Calculated properties

PET-OMat-S (machine-learned potential) run on PbFe2TiO6 (R3) (remark: without LO-TO splitting) finished: ω_max(Γ) = 635 cm⁻¹
PBEsol run on rhombohedral K4CrPtF12 (R-3m, No. 166) finished: maximum spin magnetic moment on a single atom = 2.047 Bohr magnetons
HSE06@PBE run on monoclinic GaB3N3As (Cm, No. 8), 2 GPa finished: calculated minimum direct band gap = 1.251 eV
PET-OMat-S (machine-learned potential) run on monoclinic Au2HfS3 (Cc, No. 9) finished: Hill-averaged shear modulus G_H = 4.52 GPa, Hill-averaged Young's modulus = 10.77 GPa, Poisson's ratio from the Hill-averaged bulk and shear moduli = 0.191, longitudinal wave velocity of the polycrystalline aggregate = 1.369 km s⁻¹, transverse sound velocity v_t of the polycrystalline aggregate = 0.846 km s⁻¹, Debye temperature derived from elastic moduli = 90.13 K